First-principles data

ordered Hg0.2Zn0.8Se0.2Te0.8 [Cm, no. 8], external pressure of 3 GPa by HSE06 → calculated lowest direct bandgap 1.556 eV
lanthanum yttrium lutetium oxide LaYLu2O6 [P4/mmm, no. 123] by r2SCAN → calculated lowest direct bandgap 1.482 eV
C3H6NSb [C2/c, no. 15], external pressure of 1 GPa by HSE06+D3(BJ) → calculated lowest direct bandgap 4.331 eV
sodium lanthanum titanate [R3, no. 146] by r2SCAN → calculated lowest direct bandgap 2.763 eV
lithium thallium gallium selenide Li2TlGaSe4 [I-42m, no. 121], [001]–[110] shear strain: +3% by HSE06 → calculated lowest direct bandgap 1.567 eV, hole effective mass m_h* harmonically averaged over directions 0.418 mₑ, strain energy 1.347 meV/atom, τ_shear 0.574 GPa
Te2Se [P63mc] by revM11 → calculated lowest direct bandgap 4.381 eV
C2H5NO2 [P1], at 4 GPa by HSE06+D3 → calculated lowest direct bandgap 6.917 eV, H − H(P31) -1.83 meV/atom
LaSH [P-6m2, no. 187], external pressure of 9 GPa by evGW0@r2SCAN → calculated lowest direct bandgap 4.094 eV
LiH3NCl [P21, no. 4] by LDA → calculated lowest direct bandgap 4.713 eV
B2PAs [Cm, no. 8] by r2SCAN → calculated lowest direct bandgap 1.573 eV
KNaZn3O4 [Cm], +2.25% biaxial strain in the (001) plane by HSE06 → calculated lowest direct bandgap 2.862 eV
ordered Sn0.5Ge0.5Sc2Se4 [R3m, no. 160] by HSE06 → calculated lowest direct bandgap 1.449 eV, median energy of optical excitations 3.719 eV